1. amorphous Si2N2O surface with 1.7 NH2/nm², 3.4 OH/nm² and 3.4 NH/nm², etch step (*NH)2(*O)Si(OH) + HF(g) + NH3(g) → (*NH)(*O)SiF(OH) + *NH2 + NH3(g) (HF breaking the Si-N back bond, with NH3 as the proton's relay), site: Si, initial bonds: O 1.62 Å, O 1.66 Å, N 1.70 Å, N 1.73 Å, bond broken: 1.73 Å, cell area: 1.18 nm²: r²SCAN+rVV10 (remark: this method missed its lab check on barriers; a higher saddle may lie on the way; its edge-sharing tetrahedra may be unusually reactive; one patch of a glass that a learned potential made; one site of one small amorphous model; the surface is metastable, as it has a lower form) transition state energy ETS referenced to the free reactants -0.68 eV, activation energy of the reverse reaction starting from the adsorbed products 0.81 eV
2. complex formation step Ag(CH2N5)(H2O) + CH2N5⁻ ⇄ Ag(CH2N5)2⁻ + H2O in aqueous medium, ligand, in any protonation state: 5-aminotetrazolate: ωB97M-V/SMD//B3LYP-D4 with 12 explicit outer waters (remark: this method missed its lab check; the method's mean absolute error on like measurements is 2.5 log units) base-10 logarithm of the binding constant K at 25 °C 5.1, ΔG°_rxn(25 °C) -29.0 kJ mol⁻¹
3. InMe3 adsorbed on AlN(0001), with three F for every four top Al atoms, coverage 1.00 per nm², reacted: split into InC2H6 (on Al and F) and CH3 (on Al), 1 In-C bond opened: ωB97M-V//r²SCAN+rVV10 (remark: not checked against measurements; the slab has an unscreened polarization field; other products may be lower) reactive adsorption energy from the gas (negative if exothermic) -3.20 eV
4. non-polar orthorhombic (Pbcn) HfO2 with La on 6.25% of the cation sites and compensating vacancies on 1.56% of the O sites, clamped to the polar phase's (111) plane at +3% biaxial strain, in its own lowest orientation, one quasi-random Hf30La2O63 cell: HSE06 on r²SCAN+rVV10 geometries (remark: not checked against measurements) energy difference from the polar Pca2_1 film, E − E_film(Pca2_1) -1.9 meV per formula unit
5. Mn on the Co site at the Σ5 (310)[001] symmetric tilt GB in CaF₂-type CoSi2, solute concentration per unit boundary area: 1.12 nm⁻²: PBEsol (remark: not checked against measurements; a lower structure may exist) segregation energy from the same sort of site in bulk CoSi2 (negative if bound) at the most stable site -1.03 eV
6. non-passivated (11-20) surface of 4H-SiC, surface Si atom (bonded to 3 C, and to Cl of the adsorbate; 0.1 Å below the adsorbate-free surface's top heavy atom; one of 2 alike) beside reacted SiH2Cl2 (split into ClH2Si (on C and Si) and Cl (on Si)), adsorbate coverage of 0.93 per nm²: r²SCAN ΔSCF on r²SCAN+rVV10 geometries (remark: its lab check passed, but had no case like this; other products may be lower) Si 2p3/2 core ionization energy (relative to the vacuum level of the surface with no adsorbate, calibrated using one experimental peak) 105.88 eV, binding energy offset of the silicon 2p3/2 photoemission peak from the substrate's own peak 0.35 eV, initial-state component of the Si 2p3/2 binding energy shift with respect to the substrate line 0.25 eV, relaxation contribution to the Si 2p3/2 chemical shift with respect to the substrate peak 0.10 eV
7. gaseous MnCp(CO)(PH3)⁻, doublet, anion of: carbonyl(cyclopentadienyl)(phosphine)manganese: ωB97X-D3(BJ) Hirshfeld charge on Mn -0.12 e, Hirshfeld (stockholder) charge of coordinated cyclopentadienyl -0.38 e, sum of Hirshfeld atomic charges over the CO ligand -0.41 e, net charge on coordinated phosphine from Hirshfeld population analysis -0.10 e, Mn Hirshfeld spin population 1.22, Hirshfeld spin population ρs(Cp) 0.04
8. reaction Cu(acac)2* → Cu(CH3C(O)CHC(CH2)O)(acac)* + H* on Al-terminated θ-CuAl2(001) precovered with 16.4 H per nm², 1.83 nm² cell, acac: acetylacetonate: r²SCAN+rVV10//rev-vdW-DF2 (remark: the same calculation in rev-vdW-DF2 missed its lab check on clean surfaces' barriers; the barrier may be too high, as the path starts above the reactants' lowest state; the surface itself rearranges; the layer rearranges into a higher form than its reference, and a lower one may exist; may include a further rebuilding of the surface) ETS relative to the gas-phase reactant -2.37 eV
9. reaction Si2H6* + Cl* → SiH3SiH2* + HCl* on Si-terminated MnP-type RhSi(011) (axes b < a < c) precovered with 8.8 Cl per nm², A = 1.58 nm²: optB88-vdW//rev-vdW-DF2 (remark: the same calculation in rev-vdW-DF2 missed its lab check on clean surfaces' barriers; an adsorbed state may be short-lived; DFT didn't follow the whole path) reverse activation energy relative to the separately adsorbed products 1.10 eV
10. amorphous In-Ga-Zn oxide (In:Ga:Zn = 1:1:4), In atom (with a share of the trapped electrons; neighbours O at 2.08, 2.15, 2.24, 2.41 and 2.48 Å; nearest metal Ga at 2.58 Å; 1.77 Å from the defect) at an O vacancy with one H 4.2 Å away (charge -1; as H on metal; the missing O was bonded to 1 In and 3 Zn; the metals nearest to the vacant site are Ga at 1.5 Å, In at 1.8 Å, Zn at 2.5 Å, Zn at 2.6 Å and Zn at 3.3 Å): r²SCAN ΔSCF (remark: not checked against measurements; a learned potential made the glass; metals trap two of the electrons, and in HSE06 such forms are almost never as stable as charge +1; without the cell's charged background, about 0.2 eV higher per unit of positive charge) In 3d core-level shift (CLS) from the mean In binding energy in the pristine film -0.53 eV
11. monoclinic ZrO2 (P21/c), Se on O's site, charge +1, spin 1/2, on the O site with 3 Zr at a mean 2.09 Å, about C1 symmetry, nucleus: O with 3 Zr at 2.09 to 2.20 Å, 2.58 Å from the atom with the most spin: DD-PBE0 on HSE06 geometries (remark: this charge is never the stable one) ¹⁷O isotropic hyperfine coupling constant -11.6 MHz, anisotropic ¹⁷O hyperfine coupling constant b (A∥ = a + 2b) -7.32 MHz, eQV_zz/h at the ¹⁷O nucleus -1.28 MHz, local spin population from Voronoi analysis 0.045 electrons
12. the transition state of the gas-phase insertion VOCl3 + SiCl2 → VO(SiCl3)Cl2, singlet path: ωB97X-D3(BJ) imaginary frequency magnitude 83 cm⁻¹, overall charge on the first reactant's atoms by Hirshfeld (stockholder) partitioning 0.04 e
13. the transition state in the aqueous cleavage of the Zr-O bond of Zr(OH)3-OZr(OH)3 (a cluster model of ZrO2) by acid hydrolysis with H3O⁺, 3 further explicit waters, etchant at 1 mol/L, hydrolysis; at this point: Zr-O breaks: B3LYP-D4/C-PCM imaginary frequency magnitude 58 cm⁻¹
14. (Ba, W)-codoped t-Hf0.5Zr0.5O2 (P42/nmc) with dopants on 6.25% and 6.25% of cation sites, respectively, σ = 0, single SQS configuration, Hf14Zr14Ba2W2O64: r2SCAN (remark: not checked against measurements; the tetragonal cell is distorted, and is tetragonal only on average) tr(ε∞)/3 4.90
15. Ru atom dissolved interstitially in amorphous SiOCN with 11% H content, defect charge 0, ensemble average over cells: r2SCAN (remark: the glass is a bond-switching model; a saddle is unconfirmed) q_Bader(Ru) at the migration saddle 0.17 e, host strain energy at the saddle point of the hop 2.40 eV
16. interstitial F at the coincidence interface of tetragonal MoSi2(110) with TiN(001), areal solute density 1/1.06 nm⁻², commensurate 6:12 surface cells, θ = 1.7°, ε(TiN) = 2.7%, -3.8%: RPBE (remark: not checked against measurements; an idealized interface, with no sites tried inside the TiN) interstitial segregation energy from bulk MoSi2 at the lowest-energy segregation site (negative if exothermic) -3.78 eV
17. Ti-doped Pbcn HfO2 (12.5 cat.% Ti), epitaxially strained to the (001) plane of the polar phase at 0% biaxial strain, in its own lowest-energy orientation, single Hf28Ti4O64 SQS: r2SCAN (remark: not checked against measurements) shortest axis of the pseudocubic unit cell 4.990 Å, middle pseudocubic lattice parameter 5.239 Å, length of the longest pseudocubic cell edge 5.594 Å
18. the reaction HCOOH* → CHOH* + O* on Ir(111) precovered with 2.9 CH2CHCH2 per nm², 1.03 nm² cell: rev-vdW-DF2 (remark: this method missed its lab check on clean surfaces' barriers; any barrier to entering the layer is left out) ETS relative to the gas-phase reactant 0.28 eV
19. interstitial O near the a-HfO2/a-In2O3 interface, 3.1 Å into the amorphous HfO2 from interface 1, bonded to 3 Hf at charge 0, bonded to 3 Hf at charge -2, Fermi level at the VBM of amorphous In2O3, against O2 molecules: HSE06 (remark: one site in one model; includes a wider rearrangement of the stack; the defect moves or rebonds away from this site; not converged with the cell's size; its depth differs with its charge; not checked against measurements) formation energy of the defect with charge q = -2 2.75 eV
20. N-doped amorphous In-Zn-O (one N_O, In:Zn = 5:1), charge -1, as a nitride ion, with N bonded to In at 2.14 Å, In at 2.24 Å, In at 2.28 Å, In at 2.33 Å, In at 2.48 Å: r2SCAN (remark: a learned potential made the glass) highest defect-mode frequency in the harmonic, fixed-host approximation 557 cm⁻¹, QTAIM charge of that N atom -1.53 e
21. O-site vacancy in amorphous quaternary In–Al–Zn–O, In:Al:Zn = 3:1:2, 3-site average, 2 In + 1 Zn around O: HSE06 (remark: a learned potential made the glass; probably too shallow; leaves out levels buried in the valence band; some of its traps are shallow in r2SCAN, and may ionise in a larger cell) occupied Kohn-Sham defect level with respect to the conduction band edge, charge 0 -1.14 eV
22. CH3CHCH2* → CH2CHCH2* + H* on the Al-terminated Ni2Al3(10-11) surface: harmonic transition-state theory on RPBE//rev-vdW-DF2 decadic logarithm of the forward rate coefficient in s⁻¹ at 200 °C 2.1, decadic logarithm of the forward rate coefficient in s⁻¹ at 300 °C 4.0, decadic logarithm of the forward rate coefficient in s⁻¹ at 400 °C 5.3, base-10 logarithm of the per-site reverse rate constant in s⁻¹ at 300 °C and unit coverages 3.6, log₁₀ of the surface reaction probability per collision from the gas phase at 300 °C -5.5
23. SiH3SiH2SiH2 on a NiSi(010) surface terminated by both Ni and Si atoms (indexed with b < a < c): rev-vdW-DF2 (remark: an adsorbate has partly split) max. Si-Si bond length (adsorbate) 2.79 Å
24. bcc W Σ5 (210)[001] symmetrical tilt grain boundary with Ta impurity, one segregated atom for every 0.90 nm² of boundary: RPBE (remark: only its sign in r2SCAN was checked against measurements) Rice-Wang embrittlement energy per solute atom, signed negative for embrittlers and positive for cohesion enhancers, solute at its lowest-energy site on either fracture surface 0.03 eV
25. IrSi (#62), manganese dopant on a silicon site, chemical potentials bounded by the elemental phases or spontaneous vacancy formation, competing compounds not considered: PBEsol on r²SCAN geometries (remark: not checked against measurements) heat of solution of bulk manganese at the Ir-rich limit 1.11 eV, heat of solution of bulk manganese at the Si-rich limit 2.57 eV
26. SnSSe(Se-Sn-S)/SnS2 on sliding AbC AcB → AbC BaC, SnSSe on top and its atoms listed from the bottom, stacking written from the bottom layer up, anion sites capitalized, lattice mismatch fully accommodated by strain: rev-vdW-DF2 (remark: not checked against measurements; sensitive to the choice of valence shells) interlayer adhesion energy in AbC AcB stacking 17.65 meV Å⁻², barrier height for sliding out of AbC AcB stacking 21.39 meV per unit cell, interlayer sliding barrier per area (AbC AcB start) 1.790 meV Å⁻², barrier height for sliding out of AbC BaC stacking 18.04 meV per unit cell, peak sliding shear stress from the AbC AcB stacking configuration 425 MPa
27. O3≡Si• dangling bond near the SiO2/Si0.75Ge0.25(001) interface, with the Si0.75Ge0.25 pseudomorphically strained to Si, 3.6 Å into the amorphous SiO2 from interface 2, total charge 0, reaction: Si-H + NH3 → Si-NH2 + H2: HISS (remark: one path at one site in one model; an end point may not be fully relaxed; the products have a lower arrangement; not checked against measurements) energy of the final state with respect to the neutral passivated site alone and a free NH3 molecule -0.11 eV
28. clean InP(110), etch step CH3Cl(g) → CH3 (on 1 P) + Cl (on 1 In) (CH3Cl breaking its C-Cl bond), cell area 1.47 nm²: r²SCAN+rVV10 zero-point energy contribution to the activation energy from the adsorbed state -0.03 eV, ΔZPE‡ (separated reactants → TS) 0.00 eV, ZPE correction to the adsorption energy before reaction 0.04 eV, change in zero-point energy from the separated reactants to the product 0.02 eV
29. Si₃≡C• defect near the nitrided SiO2/4H-SiC interface on the (0001) and (000-1) faces, 0.9 Å into the 4H-SiC from interface 2, the C face, (000-1), of 4H-SiC against nitrided SiO2, total charge 0, reaction: C-H + H′2 → C-H′ + HH′: r²SCAN + transition-state theory with a kT/h prefactor (remark: one path at one site in one model; the same calculation in HSE06 missed its lab check) log10 of the forward rate constant (s⁻¹) from the ZPE-corrected barrier at 125 °C -16.6, log10 of the forward rate constant (s⁻¹) from the ZPE-corrected barrier at 400 °C -4.3, common logarithm of the zero-point-corrected back-reaction rate in s⁻¹ at 125 °C -16.6, common logarithm of the zero-point-corrected back-reaction rate in s⁻¹ at 400 °C -4.3
30. In-Zn-O in the amorphous phase (In:Zn at. ratio 1:3), In atom (bonded to 5 O; 3.58 Å from the defect) at interstitial H (charge +1; as a hydroxyl; nearest metals Zn at 2.3 Å, Zn at 2.4 Å, In at 2.7 Å, Zn at 2.9 Å and Zn at 3.2 Å): r2SCAN (remark: such values missed their lab check, which had only other elements; a learned potential made the glass; includes a lasting rearrangement of the glass) quadrupole coupling constant C_Q of ¹¹⁵In 62 MHz, EFG asymmetry parameter η 0.87
31. reactant complex of the gas-phase abstraction Ti(CH3)2Cp2 + H → Ti(CH2)(CH3)Cp2 + H2, spin-1/2 state: ωB97X-D3(BJ) scissile C–H bond distance 1.10 Å, C-H MBO (bond broken on reaction) 0.93, hydrogen–hydrogen distance for the bond formed by the reaction 3.06 Å, MBO(H–H) for the bond made in the reaction 0.00
32. dissociation of adsorbed CH3CH2OH into adsorbed CH3CHOH and H on PF3-precovered Rh(111) (3.0 PF3 per nm²), A = 1.01 nm²: harmonic transition-state theory on optB88-vdW//rev-vdW-DF2 (remark: the same calculation in rev-vdW-DF2 missed its lab check on clean surfaces' barriers) decadic logarithm of the forward rate coefficient in s⁻¹ at 200 °C 6.4, decadic logarithm of the forward rate coefficient in s⁻¹ at 300 °C 7.6, decadic logarithm of the forward rate coefficient in s⁻¹ at 400 °C 8.4, base-10 logarithm of the per-site reverse rate constant in s⁻¹ at 300 °C and unit coverages 6.3